Simulation summary

* RhAg8 in I4/mmm, (001) surface, 6.1 Å film: hybrid DFT (HSE06) calculated band gap 0.0 eV
* Ag4ScY (101) in P4/mmm, film 10.0 angstroms in thickness: hybrid DFT (HSE06) vacuum work function 4.1 eV
* Cr2O4Ti in Fddd: r2SCAN+rVV10 (remark: doubtful: it relaxed to a cell whose proportions differ from the given one's by over 8%) maximum site-projected spin moment 3.116 μ_B
* OV8 in P4_2/mnm: DFT (PBEsol) N(E) within ~0.4 eV of E_F 0.901 states/eV per atom, arithmetic mean of the Voigt and Reuss shear moduli 74.50 GPa, Hill-averaged Young's modulus 200.4 GPa, elastic tensor component C11 317.9 GPa, elastic tensor component C12 178.0 GPa, elastic tensor component C13 149.6 GPa
* GaGeMn in P4/nmm, vanadium at the Ga position, substituted fraction x = 1/8: DFT (r2SCAN) (remark: doubtful) lattice parameter along the a axis 4.048 Å, lattice constant c 5.868 Å, average of the 9 shortest interatomic distances from the doping site 2.681 Å, change in average atomic volume 0.525 %
* CsF6GaSn in P1, neutral interstitial H atom, simulation box of 27 atoms: DFT (PBEsol) total spin moment per cell 1 μ_B, maximum site-projected spin moment 0.216 μ_B
* La6ZnIn5 in Cmmm: PET-OMat-S (machine-learned potential) formation energy from the elements -0.5 eV/atom
* Zr4S2Se5Te in P3m1, O substituting for S (site 1 of 2), 1 in 6: rVV10 (remark: doubtful) N(E) within ~0.4 eV of E_F 0.215 states/eV per atom
* Mg3O4Zn (100) in P4/nmm, film 6.0 angstroms in thickness: rigid-ion Morse (force field) surface energy σ 2.0 J m-2
* SrAgIn2 in Cmcm, neutral In-on-Sr antisite, 32-atom cell: DFT (r2SCAN) N(E) within ~0.4 eV of E_F 0.370 states/eV per atom
* AuCa2NNi in P4/mmm, neutral N-site vacancy, 30-atom host supercell, chemical potentials taken from the elemental phases: DFT (PBEsol) energy of formation 3.0 eV
* Br2I2Pt in C2/m, Se at the Br position, substituted fraction x = 1/10: HSE06+D3(BJ) calculated largest energy gap near the Fermi level 0.524 eV, calculated HOMO-LUMO energy gap ΔE_HL 0.524 eV, total spin moment per cell 1 μ_B, maximum site-projected spin moment 0.580 μ_B
* MgZn2Zr (110) in Fm-3m, film 11.5 angstroms in thickness: GAM N(E) within ~0.2 eV of E_F 0.557 states/eV per atom
* BiClMnS2 (010) in Pnma, film 3.8 angstroms in thickness: DFT-LDA (remark: not the ground state; doubtful: it includes the strain energy of another functional's geometry) surface energy σ 0.5 J m-2
* ThCr2Si2-type As2BaRh2 (101) in I4/mmm, film 11.5 angstroms in thickness: WC N(E) within ~0.2 eV of E_F 0.531 states/eV per atom
* RhTa2V in P4_2/mmc, W at the Ta position, substituted fraction x = 1/16: SG4 N(E) within ~0.4 eV of E_F 0.921 states/eV per atom
* FePt2V (100) in Pmmn, film 8.6 angstroms in thickness: DFT (r2SCAN) (remark: doubtful) average nearest-neighbour interatomic distance 2.610 Å, vertical distance between the film's topmost and bottommost nuclei 6.558 Å, smallest interatomic separation 2.589 Å
* hexagonal OZr, Pt at the Zr position (3-fold site), Pt doping level: 16.7%: HSE03+SOC N(E) within ~0.4 eV of E_F 0.222 states/eV per atom
* Cd4HgSe5 in I-4m2: PET-OMat-S (machine-learned potential) elastic tensor component C44 21.65 GPa, polycrystalline Poisson's ratio ν (Hill average) 0.346, longitudinal sound velocity v_l (polycrystalline) 3.317 km s⁻¹, polycrystalline transverse sound velocity 1.608 km s⁻¹, Debye temperature from elastic constants 172.9 K
* As2CuHf6 (10-10) in P-62m, film 6.3 angstroms in thickness: DFT (r2SCAN) N(E) within ~0.2 eV of E_F 1.193 states/eV per atom
* AlIn5P4Sb2 in P1, Ge at the In position (site 1 of 5), substituted fraction x = 1/20: SG4 calculated HOMO-LUMO energy gap ΔE_HL 0.000 eV
* C3Nb4V2, (10-10)-oriented film, ~9 Å thick ({11-20} of the parent hexagonal lattice): DFT (r2SCAN) N(E) within ~0.2 eV of E_F 0.593 states/eV per atom
* Ag3AsS4 in Pmn2_1, Te at the S position (site 1 of 3), substituted fraction x = 1/16: DFT-LDA (remark: doubtful: it includes the strain energy of another functional's geometry) substitution energy E_sub 0.7 eV
* Hf2N2Ti in C2/m, C at the N position (next to 5 Hf and 1 Ti), substituted fraction x = 1/12: optPBE-vdW N(E) within ~0.4 eV of E_F 0.468 states/eV per atom
* MoRuTaTi in F-43m, Bi at the Ta position, substituted fraction x = 1/8: r2SCAN+D3(BJ)-ATM substitution energy E_sub 2.2 eV
* Ni3Rh in P6_3/mmc: DFT (r2SCAN) magnetic moment 0.8 μ_B/atom
* AgCo3Nb2 (010) in Ama2, film 4.1 angstroms in thickness: hybrid DFT (HSE06) (remark: doubtful) vacuum work function 3.9 eV
* GeHfTi in P4/nmm, neutral Ti antisite on the Hf site, 24-atom host supercell, chemical potentials taken from the elemental phases: AM05 (remark: doubtful: it includes the strain energy of another functional's geometry) energy of formation 0.5 eV
* AlGa4Pd in I4/mcm, neutral Ga antisite on the Pd site, simulation box of 24 atoms: PBEsol+DMFT largest persistent d-electron local moment in the paramagnet 0.000 μ_B, largest instantaneous d-shell magnetic moment 0.777 μ_B
* Cu2SSeTeZr in P-1, Po at the Te position, substituted fraction x = 1/4: M11 calculated largest energy gap near the Fermi level 5.369 eV, calculated HOMO-LUMO energy gap ΔE_HL 5.369 eV
* Al3MoRu4 (100) in I4/mmm, film 6.4 angstroms in thickness: HISS calculated band gap 0.0 eV
* O8SrV3 (110) in C2/m, film 4.7 angstroms in thickness: DFT (PBEsol) electron affinity χ 5.5 eV